Calculated properties

crystal  symmetry  method  formation energy from the elements [eV per atom]
MgZnGe2As4  No. 82  WC  -0.17
Ga2Si2S3O3  No. 1  SevenNet-0 (machine-learned potential)  -1.23
BaLaZn2Sn2  No. 164  PBEsol  -0.61
LiAg5In2Al4Se12  No. 82  r2SCAN  -0.76